Simulation summary

## Ba6Pd5O15 (C2)
DFT (r2SCAN) results
electron effective mass at 12° from [101̄]: 2.5 m_e
electron effective mass along the b axis: 5.0 m_e
electron effective mass at 9° from [101]: 8.1 m_e